First-principles data

an O vacancy near the interface of amorphous Al2O3 on β-Ga2O3(-201), 5.0 Å into the amorphous Al2O3 from interface 1 / r²SCAN (remark: one site in one model; shallow levels aren't counted; a lower structure may be missing) / stable charge across the gap of β-Ga2O3: 2 e